Computed values

hexagonal SiC (4H, P6₃mc) with 1.3×10²¹ Se atoms/cm³ occupying 2.78% of the Si positions, periodic array of neutral dopants, site beside 4 C (quasi-cubic), at the undoped r2SCAN lattice, site symmetry 3m, no spin-orbit coupling by TASK on r2SCAN geometries (remark: not checked against measurements; another form is close in energy, and other methods may prefer it) => shift of the lowest split CBM level upon doping -0.234 eV, CB-edge spectral weight in the lowest split level 70 %, ΔE of the second-lowest split CBM level (doped minus undoped) 0.378 eV, unfolding weight of the second CBM sublevel in order of increasing energy 16 %
Th diffusion along the coincidence interface of Ir(111) with N-terminated wurtzite AlN(000-1), matched at 4:3 surface cells, rotated by 30°, AlN strained by 1% and 1% by RPBE (remark: the same calculation in r2SCAN missed its lab check; an idealized interface) => energy penalty for substitutional occupancy by Th relative to its most stable state there 0.48 eV, energy difference between the substitutional Th–vacancy pair on Ir sites and the most stable state of Th there 0.00 eV, Th interstitial(cy) energy relative to the Th ground-state configuration there 1.08 eV
InGaZnO4 (P2/m), (N_O–Va_Zn) defect complex, with its cations ordered, on the O site with 2 Ga + 2 Zn neighbours at a mean 1.99 Å, net spin 2 μB at charge +1 and 1 μB at charge 0 by DFT-HSE06 (remark: one charge is never the lowest (negative U); from an extrapolated curve; such barriers missed their lab check, and real ones can be far lower) => electron capture barrier from Marcus theory (initial charge state +1) 0.09 eV, hole capture barrier from Marcus theory (initial charge state 0) 0.16 eV
initially unpassivated rhodium (111) surface with nitrogen adsorbed to an areal density of 8.0 atoms/nm², 0.75 nm² cell by r2SCAN+rVV10 (remark: r2SCAN+rVV10's magnetism here may be an artefact; this method missed its lab check on level shifts) => vacuum level relative to the Fermi level 6.09 eV, change in work function from the unmodified surface 0.85 eV